Calculated properties

InTlTeO6 [P321, no. 150], carriers: electrons
functional: HSE06 with spin-orbit coupling where it matters, over all directions
me*: 0.21 m₀

ordered ZnSn0.5Ge0.5N2 [Pmn21, no. 31]
functional: HSE06 with spin-orbit coupling where it matters, over all directions
me*: 0.18 m₀

ordered HgIn0.25Ga1.75O4 [R-3m, no. 166], carriers: electrons
functional: HSE06 with spin-orbit coupling where it matters, over all directions
me*: 0.21 m₀

Sn2GeN4 [Fd-3m, no. 227]
functional: HSE06 with spin-orbit coupling where it matters, over all directions
me*: 0.16 m₀

InSbO4 [I41md]
functional: HSE06 with spin-orbit coupling where it matters, over all directions
me*: 0.25 m₀

In3CdGeN5 [P21, no. 4]
functional: HSE06 with spin-orbit coupling where it matters, over all directions
me*: 0.12 m₀